{"formula": "TiWNbC₂", "sg": "R3m", "xc": "PET-OMat-S (machine-learned potential)", "formation energy [eV/atom]": -0.50}
{"formula": "CdMnS₂", "sg": "Cm", "xc": "GGA-PBEsol", "formation energy [eV/atom]": -0.55}
{"formula": "WTiTe4", "case": "sheet", "xc": "r²SCAN", "remark": "doubtful: it includes the strain energy of another functional's geometry", "formation energy [eV/atom]": -0.33}
{"formula": "θ-Al₂O₃", "sg": "C2/m", "xc": "GGA-PBEsol", "formation energy [eV/atom]": -3.11, "measured": "Al2O3 (corundum (α), R-3c): formation enthalpy -399.09 kcal/mol (298 K)"}